Formula & Space group & Method & Mean Bader charge (Y) [e] & Mean Bader charge (Au) [e] & Mean Bader charge (Te) [e] \\
\hline
YAuTe$_{2}$ & Cm & r2SCAN+rVV10 & 1.83 & -0.60 & -0.61 \\